First-principles data

When AlB2N2As (P3m1, no. 156) is calculated with r2SCAN, the median optical excitation energy is 7.702 eV.
We ran LDA on Fe2Pd3Au (P4/mmm, no. 123) (spin polarization neglected) (remark: doubtful: it includes the strain energy of another functional's geometry) and found that its E − E_FM (reference started ferromagnetic) is 561.9 meV per Fe atom.
We ran PBEsol on KSrSb (P63/mmc) and found that its hole eff. mass (directional harmonic avg.) is 0.138 m₀, its shear modulus (VRH average) is 17.62 GPa, its Hill Young's modulus E_H is 43.42 GPa, its c11 is 52.34 GPa and its c12 is 22.76 GPa.
When Y2Ir2Co (Immm, no. 71) is calculated with TPSS, the ΔH_f is -0.55 eV atom⁻¹.
We ran r2SCAN on Ti2NbAl9 (C2/m) (+3% biaxial strain in the (001) plane) and found that its lattice parameter a is 9.677 Å, its b-axis lattice constant is 3.935 Å, its c-axis length is 11.34 Å, its theoretical density is 3.652 g/cm^3, its avg. NN distance r_NN is 2.720 Å and its shortest center-to-vertex distance in the Nb coordination polyhedron is 2.740 Å.
When Cu6Sn (R-3m) (+2.25% biaxial strain in the (10-10) plane, other dimensions held) is calculated with HSE06, the D(E) averaged from about 0.2 eV below to about 0.2 eV above E_F is 0.228 states/eV per atom.
We ran r2SCAN on TaSe5 (Cmcm, no. 63) (biaxial ε_∥ = +1%, (100) plane) and found that its computed bandgap energy is 0.00 eV.
When Na6Si2O7 (P2/c, no. 13) is calculated with GW (G0W0@r²SCAN), the computed minimum vertical band gap is 6.361 eV.
We ran MS-B86bl on MoPt3 (P63/mmc, no. 194) and found that its ΔH_f is -0.28 eV atom⁻¹.
When UBi2O6 (P-3m1) (+1% biaxial strain in the (0001) plane) is calculated with PBEsol+SOC, the strain energy E_s is 2.072 meV atom⁻¹ and the average in-plane normal stress (+ tensile, − compressive) is 2.364 GPa.
When Zr4GaSi (I422, no. 97) (P = 3 GPa) is calculated with optPBE-vdW, the D(E) averaged from about 0.2 eV below to about 0.2 eV above E_F is 0.761 states/eV per atom.
We ran r2SCAN on BaYAgTe3 (Cmcm, no. 63) and found that its shear modulus (VRH average) is 18.71 GPa, its Hill Young's modulus E_H is 48.20 GPa, its VRH Poisson's ratio is 0.288, its v_L (polycrystal) is 3.222 km/s and its shear sound speed (polycrystalline) is 1.758 km/s.